Within r2SCAN+rVV10 with HSE06 band edges, N on S's site in Rb2Pt3S4 (Fmmm) is found to have a (+/0) defect level above the top of the valence band of 0.29 eV, a (+/0) defect level below the bottom of the conduction band of 2.08 eV, a (0/-) defect level above the top of the valence band of 1.09 eV and a (0/-) defect level below the bottom of the conduction band of 1.28 eV.